First-principles data

compound & case & functional & remark & bond dissociation energy (BDE) at 0 K [eV] \\
\hline
unimolecular gas-phase decomposition of CH₃CCl₃ to CCl₃ + CH₃ & parent molecule: 1,1,1-trichloroethane & B2GP-PLYP-D3(BJ)//ωB97X-D3(BJ) & not checked against measurements & 3.57 \\